Computed values

| Formula | Symmetry | experimental value | Method | Result |
|---|---|---|---|---|
| tetragonal RbYTi2O6 | P4/mmm | - | r2SCAN+rVV10 | ρ_calc 4.14 g cm⁻³; energy above the lowest-energy combination of other phases 16 meV per atom; cohesive energy per atom 6.56 eV atom⁻¹ |
| Ta7V3O20 | Cmmm | - | r2SCAN meta-GGA | ρ_calc 8.35 g cm⁻³; energy above the lowest-energy combination of other phases 14 meV per atom; cohesive energy per atom 7.17 eV atom⁻¹ |
| trigonal Ca2Al2Ge2Te | P3m1 | - | r2SCAN meta-GGA | ρ_calc 3.92 g cm⁻³; energy above the lowest-energy combination of other phases 60 meV per atom; cohesive energy per atom 3.89 eV atom⁻¹ |
| monoclinic InSbSe3 | P21/m | InSbSe3 (α, orthorhombic): density = 6.16 g/cm³ | r2SCAN+rVV10 | ρ_calc 5.91 g cm⁻³; energy above the lowest-energy combination of other phases 7 meV per atom; cohesive energy per atom 3.19 eV atom⁻¹ |
| monoclinic LiHg2AlO4 | Pc | - | r2SCAN meta-GGA | ρ_calc 7.48 g cm⁻³; energy above the lowest-energy combination of other phases 93 meV per atom; cohesive energy per atom 3.76 eV atom⁻¹ |
| Mn2Si | C2/m | Mn2Si (phase not stated): density = 6.2 g/cm³ (288 K) | r2SCAN meta-GGA | ρ_calc 5.98 g cm⁻³; energy above the lowest-energy combination of other phases 40 meV per atom; cohesive energy per atom 4.02 eV atom⁻¹; DOS(EF) 0.43 per eV per atom |
| orthorhombic La2ZrV2N6 | Ccce | - | r2SCAN meta-GGA | ρ_calc 6.56 g cm⁻³; energy above the lowest-energy combination of other phases 59 meV per atom; cohesive energy per atom 6.20 eV atom⁻¹; DOS(EF) 0.38 per eV per atom |
| orthorhombic LaCu4Al | Cmmm | - | r2SCAN meta-GGA | ρ_calc 7.17 g cm⁻³; energy above the lowest-energy combination of other phases -4 meV per atom; cohesive energy per atom 4.13 eV atom⁻¹; DOS(EF) 0.48 per eV per atom |
| tetragonal Ti2MoSi2 | P4/mbm | - | r2SCAN meta-GGA | ρ_calc 5.58 g cm⁻³; energy above the lowest-energy combination of other phases -24 meV per atom; cohesive energy per atom 5.62 eV atom⁻¹; DOS(EF) 0.33 per eV per atom |
| KHf20HTe8 | Pm | - | r2SCAN meta-GGA | ρ_calc 9.50 g cm⁻³; energy above the lowest-energy combination of other phases 30 meV per atom; cohesive energy per atom 5.45 eV atom⁻¹; DOS(EF) 0.50 per eV per atom |
| rhombohedral Ta3VC4 | R-3m | - | r2SCAN meta-GGA | ρ_calc 12.52 g cm⁻³; energy above the lowest-energy combination of other phases 39 meV per atom; cohesive energy per atom 7.97 eV atom⁻¹; DOS(EF) 0.32 per eV per atom |
| ullmannite-type IrSbSe | - | density = 11.04 g/cm³ (pyrite type, 298 K, ordered, X-ray density) | r2SCAN+rVV10 | ρ_calc 10.92 g cm⁻³; energy above the lowest-energy combination of other phases -129 meV per atom; cohesive energy per atom 4.92 eV atom⁻¹ |
| rhombohedral thallium antimony ditelluride (TlSbTe2) | R-3m | density = 7.34 g/cm³ (X-ray density) | r2SCAN+rVV10 | ρ_calc 7.25 g cm⁻³; energy above the lowest-energy combination of other phases -24 meV per atom; cohesive energy per atom 2.78 eV atom⁻¹ |
| orthorhombic Mn5Co6Si | Immm | - | r2SCAN meta-GGA | ρ_calc 8.06 g cm⁻³; energy above the lowest-energy combination of other phases 49 meV per atom; cohesive energy per atom 4.34 eV atom⁻¹; DOS(EF) 0.49 per eV per atom |
| tetragonal ScHf4C5 | I4/m | - | r2SCAN meta-GGA | ρ_calc 10.87 g cm⁻³; energy above the lowest-energy combination of other phases 29 meV per atom; cohesive energy per atom 7.71 eV atom⁻¹; DOS(EF) 0.24 per eV per atom |
| RaAc7Sb5Te2Se | P4/mmm | - | r2SCAN+rVV10 | ρ_calc 7.46 g cm⁻³; cohesive energy per atom 4.81 eV atom⁻¹; DOS(EF) 0.267 per eV per atom |
| tetragonal PaRu2Ge2 | I4/mmm | - | r2SCAN meta-GGA | ρ_calc 10.97 g cm⁻³; energy above the lowest-energy combination of other phases 69 meV per atom; cohesive energy per atom 5.95 eV atom⁻¹; DOS(EF) 0.51 per eV per atom |
| orthorhombic ScPtAl | Imma | - | r2SCAN meta-GGA | ρ_calc 8.74 g cm⁻³; energy above the lowest-energy combination of other phases 107 meV per atom; cohesive energy per atom 5.56 eV atom⁻¹; DOS(EF) 0.56 per eV per atom |
| rhombohedral Sc2ZrTa2C4 | R-3m | - | r2SCAN meta-GGA | ρ_calc 8.18 g cm⁻³; energy above the lowest-energy combination of other phases 3 meV per atom; cohesive energy per atom 7.50 eV atom⁻¹; DOS(EF) 0.33 per eV per atom |
| rhombohedral TlRhGeSeS3 | R-3 | - | r2SCAN meta-GGA | ρ_calc 5.01 g cm⁻³; energy above the lowest-energy combination of other phases 35 meV per atom; cohesive energy per atom 3.73 eV atom⁻¹ |
| tetragonal Ru2TlP2 | I4/mmm | - | r2SCAN meta-GGA | ρ_calc 7.48 g cm⁻³; energy above the lowest-energy combination of other phases 93 meV per atom; cohesive energy per atom 4.70 eV atom⁻¹; DOS(EF) 0.41 per eV per atom |
| monoclinic Bi3SbSe6 | P21/m | - | r2SCAN+rVV10 | ρ_calc 6.94 g cm⁻³; energy above the lowest-energy combination of other phases 24 meV per atom; cohesive energy per atom 3.04 eV atom⁻¹ |
| TlYTeSe | R3m | - | r2SCAN+rVV10 | ρ_calc 6.62 g cm⁻³; energy above the lowest-energy combination of other phases 11 meV per atom; cohesive energy per atom 4.38 eV atom⁻¹ |
| monoclinic NaSr2CoN3 | P21/m | - | r2SCAN meta-GGA | ρ_calc 3.89 g cm⁻³; energy above the lowest-energy combination of other phases 56 meV per atom; cohesive energy per atom 3.88 eV atom⁻¹ |
| tetragonal W2Co | P42/mnm | - | r2SCAN meta-GGA | ρ_calc 16.73 g cm⁻³; energy above the lowest-energy combination of other phases 136 meV per atom; cohesive energy per atom 6.75 eV atom⁻¹; DOS(EF) 0.69 per eV per atom |
| tetragonal ReMnIr2 | P4/mmm | - | r2SCAN meta-GGA | ρ_calc 18.31 g cm⁻³; cohesive energy per atom 6.59 eV atom⁻¹; DOS(EF) 0.527 per eV per atom |
| trigonal Cs27Ga11Te10 | P3 | - | r2SCAN meta-GGA | ρ_calc 3.88 g cm⁻³; energy above the lowest-energy combination of other phases 56 meV per atom; cohesive energy per atom 2.31 eV atom⁻¹ |
| rhombohedral MgSn2Te4 | R-3m | - | r2SCAN+rVV10 | ρ_calc 6.02 g cm⁻³; energy above the lowest-energy combination of other phases 34 meV per atom; cohesive energy per atom 3.12 eV atom⁻¹; DOS(EF) 0.38 per eV per atom |
| tetragonal barium dicarbide (BaC2) | P42/mnm | BaC2 (tetragonal, I4/mmm): density = 3.895 g/cm³ (X-ray) | r2SCAN meta-GGA | ρ_calc 3.61 g cm⁻³; energy above the lowest-energy combination of other phases 106 meV per atom; cohesive energy per atom 5.79 eV atom⁻¹ |
| β-NiGa | - | - | r2SCAN meta-GGA | ρ_calc 8.95 g cm⁻³; energy above the lowest-energy combination of other phases 41 meV per atom; cohesive energy per atom 4.11 eV atom⁻¹; DOS(EF) 0.40 per eV per atom |
| marcasite nickel pernitride | - | - | r2SCAN meta-GGA | ρ_calc 5.96 g cm⁻³; cohesive energy per atom 4.59 eV atom⁻¹; DOS(EF) 0.19 per eV per atom |
| rhombohedral NdBN2 | R-3c | density = 6.24 g/cm³ (rhombohedral, calculated from X-ray cell) | r2SCAN meta-GGA | ρ_calc 6.18 g cm⁻³; energy above the lowest-energy combination of other phases -50 meV per atom |